Simulation summary

With LAK ΔSCF on r2SCAN geometries, we obtain for a Ga atom (neighbours O at 1.83, 1.84, 1.84 and 1.90 Å; nearest metal In at 3.06 Å) in amorphous oxide with a metal composition of In:Ga:Zn = 5:1:6 (non-defective cell, melt-quench realization 3) (remark: not checked against measurements; a learned potential made the glass) a Ga 2p binding energy relative to the average for gallium in the defect-free film of -0.17 eV. Calculations on the homogeneous gas reaction in which PtCl2(CO)2 and AlH(CH3)2 swap ligands to yield PtHCl(CO)2 and Al(CH3)2Cl with ωB97X-D3(BJ) yield a r_Pt–H (new bond in product 1) of 1.58 Å, a Mayer's bond order for the new platinum-hydrogen bond in the first-listed product of 0.85, a Hirshfeld stockholder charge on the first product's platinum atom of 0.22 e, a length of the newly formed Al–Cl bond in the second product of 2.11 Å, an Al–Cl Mayer bond order in the second product (new bond) of 1.14 and a Hirshfeld (stockholder) charge on the second product's Al atom of 0.58 e. With r2SCAN, we obtain for an Al atom occupying a Zr lattice site in hafnium zirconate (HfZrO4) (Pc) (atomically ordered alloy, global-minimum geometry for each charge state q) (remark: not checked against measurements) a min eig(P_ij), elastic dipole tensor, q = -1, E_F − E_VBM = 0 (positive for expansion) of -8.4 eV, a middle principal elastic dipole moment at charge -1, Fermi level at VBM (sign convention: positive expands the crystal) of -6.2 eV and a largest principal value of the elastic dipole tensor in charge state -1 with the Fermi level at the VBM (positive for lattice expansion) of 4.0 eV. With PBEsol ΔSCF on r2SCAN geometries, we obtain for the complex formed by C on a lattice site and As on a lattice site in diamond-cubic germanium (Fd-3m) (at the measured lattice, charge -1, atom: As with 3 Ge at 2.46 to 2.47 Å and 1 C at 3.04 Å, part of the defect) (remark: such values missed their lab check; one k-point can split like atoms by about 0.3 eV; less sure, as charge may have moved towards the hole) an As 3d XPS chemical shift vs. As on the Ge site (q = +1) of -1.12 eV. Calculations on a La atom occupying a Sc lattice site in Al7ScN8 (Cm) (atomically ordered alloy, growth limit most favourable to defect formation, lanthanum and scandium chemical potentials of -0.42 and -1.7 eV, respectively, measured from the elements) with r2SCAN with HSE06 band edges (remark: the host itself is unstable; the chemical potentials are unsure; not checked against measurements) yield a formation energy in the 0 charge state with the Fermi level at the valence band maximum of 2.26 eV, a formation energy in the -1 charge state with the Fermi level at the valence band maximum of 7.77 eV, a formation energy in the -2 charge state with the Fermi level at the valence band maximum of 13.55 eV and a defect formation energy E^f for a mid-gap Fermi level of 2.26 eV. With PBEsol, we obtain for polar orthorhombic (Pca21) HfO2 with Mg on 3.12% of the cation sites and compensating vacancies on 1.56% of the O sites ((001) film at -3% biaxial strain, one quasi-random Hf31MgO63 cell, single domain, axis 1 the long one and 3 along the polarization as counted from fluorite) (remark: not checked against measurements) an elastic modulus C44 of 89 GPa, an elastic modulus C55 of 100 GPa and an elastic modulus C66 of 144 GPa. Calculations on a 5-layer stack of MoS2 in AbA BaB CbC BaB AbA stacking (sites lettered from the bottom, anions in capitals) with rev-vdW-DF2 (remark: not checked against measurements) yield an interlayer distance between the facing atomic planes of layers 1 and 2 from the bottom of 3.041 Å, an interlayer distance between the facing atomic planes of layers 2 and 3 from the bottom of 3.017 Å, an interlayer distance between the facing atomic planes of layers 3 and 4 from the bottom of 3.017 Å and an interlayer distance between the facing atomic planes of layers 4 and 5 from the bottom of 3.041 Å. With r2SCAN, we obtain for an O atom (bonded to 2 In and 2 Zn; 3.99 Å from the defect) at an O vacancy (charge +2; the missing O was bonded to 3 In and 1 Zn; nearest metals Zn at 1.9 Å, In at 2.3 Å, In at 2.6 Å, In at 2.7 Å and In at 3.2 Å) in amorphous oxide of In and Zn in the atomic ratio 2:1 (remark: not checked against measurements; a learned potential made the glass; without the cell's charged background, about 0.2 eV higher per unit of positive charge; with the core hole its sign may differ) an O 1s binding energy shift without final-state effects, relative to the O average in the defect-free film of -0.06 eV and an initial-state O 1s core-level shift (CLS) from the same atom's binding energy in the pristine structure of 0.22 eV. Calculations on polar Pca2₁ HfO2 with cation-site Nb and anion-site N fractions of 3.12% and 1.56% respectively (stress-free, one Hf31NbO63N SQS, monodomain, 1 = long axis, 3 = polarization direction with fluorite as the nonpolar reference) with r2SCAN+rVV10 (remark: not checked against measurements) yield an elastic modulus C11 of 407 GPa, an elastic modulus C22 of 418 GPa, an elastic modulus C33 of 411 GPa, an elastic modulus C23 of 135 GPa, an elastic modulus C13 of 118 GPa and an elastic modulus C12 of 155 GPa. Calculations on the 96 O atoms in a-InGaZnO4 at a low density of 5.24 g/cm³ (non-defective cell, melt-quench realization 8) with r2SCAN (remark: not checked against measurements; a learned potential made the glass) yield a mean O 1s core-level binding-energy shift in the initial-state approximation for the 12 sites coordinated by 2 Ga and 1 Zn, referenced to the mean of all O sites of 0.14 eV, a mean O 1s core-level binding-energy shift in the initial-state approximation for the 5 sites coordinated by 1 Ga and 2 Zn, referenced to the mean of all O sites of -0.35 eV, a mean O 1s core-level binding-energy shift in the initial-state approximation for the 3 sites coordinated by 1 Ga and 3 Zn, referenced to the mean of all O sites of 0.17 eV, a mean O 1s core-level binding-energy shift in the initial-state approximation for the 12 sites coordinated by 2 In and 1 Ga, referenced to the mean of all O sites of -0.02 eV, a mean O 1s core-level binding-energy shift in the initial-state approximation for the 7 sites coordinated by 2 In and 1 Zn, referenced to the mean of all O sites of -0.35 eV and a mean O 1s core-level binding-energy shift in the initial-state approximation for the 6 sites coordinated by 2 In and 2 Zn, referenced to the mean of all O sites of 0.10 eV. Calculations on Si on Ir's site at the 1/2⟨110⟩ 60° dislocation in Ir (Fm-3m) (Burgers vector 1/2⟨110⟩, line along ⟨110⟩, glide plane (111), one defect per 8.1 Å of line) with PBEsol yield a shortest interatomic distance to Si at the core of 2.49 Å, a Löwdin Q(Si), core site of -0.23 e, a lowest-energy site to core center distance of 4.0 Å and an excess Voronoi volume of the lowest-energy site, evaluated in the undecorated dislocation core of -2.1 %. With rev-vdW-DF2, we obtain for an ordered monolayer of the phosphonic acid C6H7O3P (R-PO(OH)2 → RPO3H* + ½ H2, R = phenyl) on clean Cu(111) single-crystal surface (5.21 × 10¹⁴ molecules/cm², 2 per cell) (remark: this kind of calculation missed its lab check; such tilts were far too large) a mean chain tilt from the substrate normal of 14.5 degrees.